With r²SCAN+D3(BJ)-ATM, we obtain for Na3InP2 (space group Ibam) (-3% biaxial strain in the (001) plane) (remark: without LO-TO splitting) a highest zone-center phonon of 301 cm-1. With GGA-PBEsol, we obtain for Mo2CSi (space group Pmn21) a lowest optical phonon at the zone centre (negative if imaginary) of 135.4 cm⁻¹, an electron-phonon coupling constant λ of 0.825 and an electrons' mean free path at 300 K of 2.325 nm. With optB88-vdW, we obtain for the lanthanum scandium nitride LaScN2 (space group No. 156) (remark: doubtful: it includes the strain energy of another functional's geometry) a formation energy of -1.70 eV/atom. With rVV10, we obtain for Cl2 Ge1 I2 Pb1 (space group No. 2) (remark: doubtful) a hole mass (harmonic mean over directions) of 1.087 m_e.